Formula; System; Functional; Remark; Result
gaseous La(acnac)3; acnac: 4-methylamino-3-penten-2-onato; PBE0-D3(BJ); -; "dipole moment 1.42 D; HOMO energy -5.64 eV; theoretical HOMO-LUMO gap 4.84 eV; zero-point energy 1201.0 kJ/mol; standard entropy at 298 K 839 J/(mol K); harmonic wavenumber of the strongest infrared band 1579 cm-1"
gaseous Nb(acac)(OMe)2Cl2; from the crystal with space group P21/c, 4 formula units per primitive cell; rev-vdW-DF2; -; "dipole moment 3.24 D; mean Nb-Cl bond length 2.392 Å; mean Nb-O bond length 1.982 Å"
gaseous Mo(OH)2Cl3; -; ωB97X-D3(BJ); -; dipole moment 2.37 D
gaseous Ir(NH3); name: ammineiridium; ωB97M-V without VV10//ωB97X-D3(BJ); -; dipole moment 3.87 D
gaseous TiCpF3; -; PBE0-D3(BJ); -; "dipole moment 3.66 D; HOMO energy -8.00 eV; theoretical HOMO-LUMO gap 5.99 eV; zero-point energy 241.7 kJ/mol; standard entropy at 298 K 371 J/(mol K); harmonic wavenumber of the strongest infrared band 727 cm-1"
isolated neutral He–Ti atom pair; lowest electronic state found, positive when Ti carries the partial positive charge; scalar-relativistic r²SCAN; -; "dipole moment (2 Å apart) -1.00 D; dipole moment (2.2 Å apart) -0.90 D; dipole moment (2.4 Å apart) -0.75 D"
isolated neutral Zr–Sb atom pair; lowest electronic state found, positive when Sb carries the partial positive charge; scalar-relativistic r²SCAN; -; "dipole moment (1.4 Å apart) -1.85 D; dipole moment (1.5 Å apart) -1.78 D; dipole moment (1.6 Å apart) -0.67 D; dipole moment (1.8 Å apart) -2.11 D; dipole moment (2 Å apart) -3.52 D; dipole moment (2.2 Å apart) -4.47 D"
gaseous B(NH2)2(NMe2); -; PBE0-D3(BJ); -; "dipole moment 0.40 D; HOMO energy -5.91 eV; theoretical HOMO-LUMO gap 5.67 eV; zero-point energy 369.3 kJ/mol; standard entropy at 298 K 366 J/(mol K); harmonic wavenumber of the strongest infrared band 1633 cm-1"
isolated neutral Sc–In atom pair; lowest electronic state found, positive when In carries the partial positive charge; scalar-relativistic r²SCAN; the basis may hold a barely bound electron too tightly; dipole moment (0.25 Å apart) 1.38 D
isolated neutral K–Br atom pair; lowest electronic state found, positive when Br carries the partial positive charge; scalar-relativistic r²SCAN; -; "dipole moment (1.1 Å apart) -0.09 D; dipole moment (1.2 Å apart) 0.37 D; dipole moment (1.3 Å apart) 0.52 D; dipole moment (1.4 Å apart) -0.65 D; dipole moment (1.5 Å apart) -0.40 D; dipole moment (1.6 Å apart) -2.47 D"
gaseous InMe2(OMe); -; PBE0-D3(BJ); -; "dipole moment 2.38 D; HOMO energy -6.92 eV; theoretical HOMO-LUMO gap 6.10 eV; zero-point energy 293.6 kJ/mol; standard entropy at 298 K 408 J/(mol K); harmonic wavenumber of the strongest infrared band 1130 cm-1"
isolated neutral C–Te atom pair; lowest electronic state found, positive when Te carries the partial positive charge; scalar-relativistic r²SCAN; -; "dipole moment (1.6 Å apart) 3.38 D; dipole moment (1.8 Å apart) 2.83 D"